Computed values

Formula	Space group	Case	Theory	Remark	Result
TaPt₅	P2/m	-	LDA	-	average DOS within approximately ±0.4 eV of the Fermi level 0.723 states/eV per atom
Rb₂H₂Se	C2/c	-	LDA	-	Θ_D (elastic) 150.7 K
CaMgZn2Al	I-4m2	+0.75% biaxial strain in the (001) plane	GGA-PBEsol	-	average DOS within approximately ±0.2 eV of the Fermi level 0.491 states/eV per atom; energy relative to the unstrained structure 0.585 meV per atom; mean in-plane stress (negative in compression) 0.588 GPa
In₃BN₂P₂	P4̄m2	+1.5% biaxial strain in the (001) plane, other dimensions held	HSE	-	average DOS within approximately ±0.2 eV of the Fermi level 0.052 states/eV per atom; energy relative to the unstrained structure 5.790 meV per atom; mean in-plane stress (negative in compression) 3.623 GPa
Ti₂RuSi₂	P4/mbm	-	MS-B86bl	-	calculated energy gap 0.00 eV
layered LiNbO₂	-	-2% biaxial strain in the (10-10) plane	SOGGA	-	energy relative to the unstrained structure 9.842 meV per atom; mean in-plane stress (negative in compression) -8.211 GPa
SrPt₃P	I4mm	-	rev-vdW-DF2	-	volume 18.4 A^3/atom
Ni5Ag3	Cmmm	on the lattice of Pd5Ag3	PBEsol+SOC	doubtful	average DOS within approximately ±0.2 eV of the Fermi level 1.718 states/eV per atom
SbN₉	R3̄	at 2 GPa	ωB97X	-	calculated energy gap 7.81 eV
AuInTe₂	P1	-1.6% biaxial strain in the (001) plane	DSH	-	calculated energy gap 1.57 eV
Li₂ReBr₅Cl	P1	-	r²SCAN+rVV10	not the ground state	volume 24.7 A^3/atom
MnIn2	P4/mmm	-	r²SCAN	-	net magnetic moment μ 1.13 μ_B/atom